Simulation summary

wurtzite GaN in P63mc, Na on Ga's site, charge 0, spin 1, about Cs symmetry, nucleus: Ga with 4 N at 1.93 to 1.94 Å, 1.94 Å from the atom with the most spin, mean of 2 alike, the lower in isotropic coupling's size of 2 such by r²SCAN on HSE06 geometries (remark: the isotropic part lacks core polarization; in a test radical the isotropic part was over 25% off the all-electron value) → ⁶⁹Ga isotropic hyperfine coupling -47.4 MHz, ⁶⁹Ga anisotropic hyperfine parameter b (A∥ = a + 2b) 0.74 MHz
zinc-blende GaAs in F-43m, No. 216, nitrogen interstitial defect, charge 0, spin 1/2, about C2v symmetry, nucleus: Ga with 4 As at 2.46 to 2.49 Å, 6.28 Å from the atom with the most spin, mean of 2 alike by HSE (remark: the isotropic part lacks core polarization) → ⁶⁹Ga isotropic hyperfine coupling 26.7 MHz, ⁶⁹Ga anisotropic hyperfine parameter b (A∥ = a + 2b) 2.14 MHz